HISS run on Au₃Sn₆BiSb₂ (C2/m, No. 12) finished: density of electronic states g(E) within roughly 0.4 eV on either side of the Fermi level = 0.375 states/eV per atom, excess enthalpy over a mechanical mixture of R3̄m AuSn₂Sb and R3̄m AuSn₂Bi = 0.438 meV per atom
DFT-PBEsol run on Sr2Ni3AuZn4 (Amm2) finished: density of electronic states g(E) within roughly 0.4 eV on either side of the Fermi level = 0.523 states/eV per atom, VRH shear modulus G = 26.49 GPa, Young's modulus (Voigt–Reuss–Hill average) = 71.77 GPa, highest Gamma-point phonon wavenumber of the calculated cell = 235.2 cm⁻¹, ν_VRH = 0.354, longitudinal wave speed c_L in a polycrystal = 3.959 km s⁻¹
vdW-DF3-opt2 run on NbV₂ (Fd3̄m, No. 227) finished: density of electronic states g(E) within roughly 0.4 eV on either side of the Fermi level = 1.269 states/eV per atom
HSE12 run on Sr3Ca3CoCu2Al3 (Cm) finished: density of electronic states g(E) within roughly 0.4 eV on either side of the Fermi level = 0.633 states/eV per atom, excess enthalpy over a mechanical mixture of R3m SrCaCuAl and R3m SrCaCoAl = 1.012 meV per atom
DFT-r2SCAN run on V₄NiZn (P4/mmm, No. 123) finished: density of electronic states g(E) within roughly 0.4 eV on either side of the Fermi level = 0.866 states/eV per atom, highest Gamma-point phonon wavenumber of the calculated cell = 343.6 cm⁻¹
revTPSS run on LaY2Al9 (R-3m) finished: density of electronic states g(E) within roughly 0.4 eV on either side of the Fermi level = 0.496 states/eV per atom
DFT-HSE06 run on Mn₂WSi (Ama2, No. 40) finished: density of electronic states g(E) within roughly 0.4 eV on either side of the Fermi level = 0.523 states/eV per atom, VRH shear modulus G = 133.1 GPa, Young's modulus (Voigt–Reuss–Hill average) = 345.8 GPa, highest Gamma-point phonon wavenumber of the calculated cell = 391.1 cm⁻¹, ν_VRH = 0.299, longitudinal wave speed c_L in a polycrystal = 6.455 km s⁻¹
LDA (VWN) run on HfSSe (P3m1, No. 156) finished: density of electronic states g(E) within roughly 0.4 eV on either side of the Fermi level = 0.294 states/eV per atom
DFT-HSE06 run on Ti2ZnAl3 (P63/mmc), on the lattice of Sc2ZnAl3 finished: density of electronic states g(E) within roughly 0.4 eV on either side of the Fermi level = 0.481 states/eV per atom
HISS run on ScAgGa (Cmcm) finished: density of electronic states g(E) within roughly 0.4 eV on either side of the Fermi level = 0.428 states/eV per atom
HISS run on Ta₅NbIr₂Ni₄ (I4/mmm, No. 139) finished: density of electronic states g(E) within roughly 0.4 eV on either side of the Fermi level = 0.647 states/eV per atom, excess enthalpy over a mechanical mixture of P4/mmm Nb₃IrNi₂ and P4/mmm Ta₃IrNi₂ = -4.035 meV per atom
optB88-vdW run on Ca₂RuGa₃ (R3̄m, No. 166) finished: density of electronic states g(E) within roughly 0.4 eV on either side of the Fermi level = 0.612 states/eV per atom